DFT results

We ran r²SCAN+rVV10 on La8P4S3 (No. 166) and found that its computed band gap is 0.00 eV.